Simulation summary

Crystal & Symmetry & Case & Functional & Electronic DOS in a window of about ±0.4 eV centered on the Fermi energy [states/eV per atom] \\
\hline
Hf3Mo3C2N4 & P-3m1, No. 164 & under 20 GPa & r2SCAN+rVV10+SOC & 0.392 \\